Simulation summary

r2SCAN gives an In atom (bonded to 6 O; 3.79 Å from the defect) at interstitial H (charge -1; as H on metal; nearest metals Zn at 1.7 Å, In at 1.8 Å, Ga at 2.8 Å, In at 3.3 Å and In at 3.4 Å) in a-InGaZnO (In:Ga:Zn = 4:1:1) (remark: not checked against measurements; a learned potential made the glass; usually not the lowest form at this charge; without the cell's charged background, about 0.2 eV higher per unit of positive charge; with the core hole its sign may differ) an initial-state In 1s core-level shift (CLS) from the mean In binding energy in the defect-free film of -0.05 eV and an initial-state chemical shift of the In 1s XPS binding energy from the same atom's defect-free value of 0.00 eV.
r2SCAN predicts that an In atom (neighbours O at 2.07, 2.08 and 2.09 Å; H at 1.71 Å; nearest metal Zn at 3.05 Å; 1.71 Å from the defect) at an O vacancy holding one H (charge -1; as H on metal; the missing O was bonded to 3 In and 1 Ga; nearest metals Ga at 1.6 Å, In at 1.8 Å, In at 2.3 Å, In at 2.7 Å and In at 3.4 Å) in a-InGaZnO (In:Ga:Zn = 3:1:1) (remark: not checked against measurements; a learned potential made the glass; metals trap two of the electrons, and in HSE06 such forms are almost never as stable as charge +1; without the cell's charged background, about 0.2 eV higher per unit of positive charge; with the core hole its sign may differ) has an initial-state In 1s core-level shift (CLS) from the mean In binding energy in the defect-free film of 0.09 eV and an initial-state chemical shift of the In 1s XPS binding energy from the same atom's defect-free value of -0.42 eV.
r2SCAN gives an In atom (bonded to 6 O; 4.00 Å from the defect) at an O vacancy holding two H (charge 0; as two H on metals; the missing O was bonded to 4 In; nearest metals In at 2.2 Å, In at 2.2 Å, In at 2.3 Å, In at 2.4 Å and Ga at 3.7 Å) in amorphous In-Ga oxide (In:Ga = 2:1) (remark: not checked against measurements; a learned potential made the glass; with the core hole its sign may differ) an initial-state In 1s core-level shift (CLS) from the mean In binding energy in the defect-free film of -0.08 eV and an initial-state chemical shift of the In 1s XPS binding energy from the same atom's defect-free value of -0.02 eV.
r2SCAN gives an In atom (neighbours O at 2.01, 2.02, 2.11, 2.12 and 2.45 Å; nearest metal Ga at 3.04 Å) in amorphous In-Ga oxide (In:Ga = 1:1) (defect-free, quenched sample 7) (remark: not checked against measurements; a learned potential made the glass) an initial-state In 1s core-level shift (CLS) from the mean In binding energy in the defect-free film of 0.05 eV.
r2SCAN predicts that an In atom (bonded to 6 O; to 5 O without the defect; 3.84 Å from the defect) at an O vacancy holding one H (charge +1; as H on metal; the missing O was bonded to 2 In and 1 Ga; nearest metals Ga at 2.0 Å, In at 2.3 Å, In at 2.7 Å, Zn at 3.7 Å and Ga at 3.8 Å) in a-InGaZnO (In:Ga:Zn = 10:1:1) (remark: not checked against measurements; a learned potential made the glass; without the cell's charged background, about 0.2 eV higher per unit of positive charge; with the core hole its sign may differ) has an initial-state In 1s core-level shift (CLS) from the mean In binding energy in the defect-free film of 0.04 eV and an initial-state chemical shift of the In 1s XPS binding energy from the same atom's defect-free value of 0.49 eV.
r2SCAN predicts that an In atom (bonded to 4 O and 1 H; to 5 O without the defect; 1.91 Å from the defect) at an O vacancy holding one H (charge +1; as H on metal; the missing O was bonded to 1 In and 3 Zn; nearest metals In at 2.0 Å, Zn at 2.1 Å, Zn at 2.3 Å, Zn at 3.1 Å and Zn at 3.2 Å) in amorphous In-Zn mixed oxide with a molar In-to-Zn ratio of 1:5 (remark: not checked against measurements; a learned potential made the glass; without the cell's charged background, about 0.2 eV higher per unit of positive charge; with the core hole its sign may differ) has an initial-state In 1s core-level shift (CLS) from the mean In binding energy in the defect-free film of 0.51 eV and an initial-state chemical shift of the In 1s XPS binding energy from the same atom's defect-free value of 0.31 eV.
r2SCAN gives an In atom (bonded to 6 O; 3.50 Å from the defect) at an O vacancy holding one H (charge -1; as H on metal; the missing O was bonded to 4 In; nearest metals In at 1.9 Å, In at 2.2 Å, In at 2.4 Å, In at 2.4 Å and In at 3.4 Å) in amorphous In2O3 (remark: not checked against measurements; a learned potential made the glass; it may ionize in a larger cell; metals trap two of the electrons, and in HSE06 such forms are almost never as stable as charge +1; includes a lasting rearrangement of the glass; without the cell's charged background, about 0.2 eV higher per unit of positive charge; with the core hole its sign may differ) an initial-state In 1s core-level shift (CLS) from the mean In binding energy in the defect-free film of -0.01 eV and an initial-state chemical shift of the In 1s XPS binding energy from the same atom's defect-free value of -0.03 eV.
r2SCAN gives an In atom (bonded to 6 O; 3.94 Å from the defect) at an O vacancy holding two H (charge +2; as one H on metal and a hydroxyl; the missing O was bonded to 1 Ga and 3 Zn; nearest metals Zn at 1.9 Å, Zn at 2.0 Å, Zn at 2.3 Å, Ga at 3.1 Å and Zn at 3.4 Å) in amorphous In-Ga-Zn oxide (In:Ga:Zn = 2:1:3) (remark: not checked against measurements; a learned potential made the glass; without the cell's charged background, about 0.2 eV higher per unit of positive charge; with the core hole its sign may differ) an initial-state In 1s core-level shift (CLS) from the mean In binding energy in the defect-free film of 0.39 eV and an initial-state chemical shift of the In 1s XPS binding energy from the same atom's defect-free value of 0.21 eV.